Compound	Symmetry	Case	Theory	Remark	Result
cubic Ir3O4	Fd-3m, No. 227	-	r²SCAN	-	calculated energy gap 0.0 eV
orthorhombic BeZnSeTe	Pmm2, No. 25	-	PBE+D3(BJ)	without LO-TO splitting	top zone-centre optical mode 416 cm^-1
tetragonal La3Si2	P4/mbm, No. 127	at 2 GPa	RPBE	-	average volume per atom 28 A^3/atom
cubic CoAl (cobalt monoaluminide)	P213, No. 198	-1% uniaxial strain along [001]	GGA-PBE	-	average volume per atom 12 A^3/atom
tetragonal TaTiWC3	I4mm, No. 107	-	PET-OMat-S (machine-learned potential)	without LO-TO splitting	top zone-centre optical mode 690 cm^-1
rock-salt HfC	Fm-3m	+3% biaxial strain in the (110) plane	PBE+SOC	-	DOS within ~0.2 eV of EF 0.138 states/eV per atom
monoclinic Se5O	C2, No. 5	-	PBE+D3(BJ)	-	average O-site bond length (2 nearest neighbors) 1.891 Å
TaTi3Si2Ge2	Pmmm	+4.5% uniaxial strain along [010]	r²SCAN	-	lattice constant a 3.639 Å; cell parameter along the b axis 4.771 Å; c 7.366 Å; density 6.830 g/cm^3; average nearest-neighbor distance 2.581 Å; shortest Ta–neighbor distance in the first coordination shell 2.617 Å
hexagonal AlB5N6	P-62m, No. 189	-3% uniaxial strain along [1-100]	PBE+D3(BJ)	doubtful	conduction-band effective mass 0.71 m_e
orthorhombic Mg2Hg3S5	Imm2, No. 44	-	GGA-PBEsol	-	density 5.559 g/cm^3; average nearest-neighbor distance 2.476 Å; lattice constant a 4.124 Å; cell parameter along the b axis 20.53 Å; c 5.720 Å; average S-site bond length (4 nearest neighbors) 2.507 Å
monoclinic SnPtS2Se2	P2/m, No. 10	-	PBE+D3(BJ)	without LO-TO splitting	top zone-centre optical mode 301 cm^-1
InZn4As3	P4/mmm	-	PET-OMAD-S (machine-learned potential)	-	B0 48 GPa
damiaoite (PtIn2)	-	at 4 GPa	LDA	-	DOS within ~0.2 eV of EF 0.357 states/eV per atom; average electron speed at the Fermi level 11.91 10⁵ m/s
SbNbSe4	Cmmm	-	SevenNet-0 (machine-learned potential)	-	E_form -0.4 eV/atom
trigonal K4SbTaO6	P3, No. 143	-	SevenNet-l3i5+D3(BJ) (machine-learned potential)	-	isotropic shear modulus μ (Hill approximation) 17.17 GPa; Young's modulus (Voigt–Reuss–Hill average) 45.44 GPa; single-crystal elastic constant C11 83.97 GPa; single-crystal elastic constant C12 37.07 GPa; single-crystal elastic constant C13 5.99 GPa; single-crystal elastic constant C33 119.4 GPa
ScInAl2O6	R3	+1% biaxial strain in the (11-20) plane	HSE	-	calculated Eg (direct) 5.261 eV
trigonal InAlBi2	P3m1, No. 156	-	GGA-PBE	-	average volume per atom 37 A^3/atom
rhombohedral Co2InAsO6	R3, No. 146	-	PBE+U	-	magnetic moment per atom 0.0 Bohr magnetons per atom
rhombohedral Pb2SSe	R-3m, No. 166	-	PET-MAD-S 1.6 (machine-learned potential)	doubtful: it includes the strain energy of another functional's geometry	energy difference ΔE with respect to the Amm2 phase -42.62 meV per atom
rhombohedral K2Mg3Ga3	R3m, No. 160	+2.25% shear strain between [11-20] and [1-100]	GGA-PBEsol	-	DOS within ~0.2 eV of EF 0.315 states/eV per atom; strain-induced change in total energy 0.402 meV per atom; shear stress 0.235 GPa
tetragonal EuBi3	P4/mmm, No. 123	+1.5% biaxial strain in the (001) plane	AM05+U	-	magnetic moment per atom 0.0 Bohr magnetons per atom
MgCd3Zn2O6	P3m1	-	GGA-PBE	-	E_form -1.4 eV/atom
rhombohedral ScB2N3	R-3c, No. 167	-	rev-vdW-DF2	-	average volume per atom 10 A^3/atom
hexagonal RuWCN	P63mc, No. 186	-	WC	-	DOS within ~0.2 eV of EF 0.626 states/eV per atom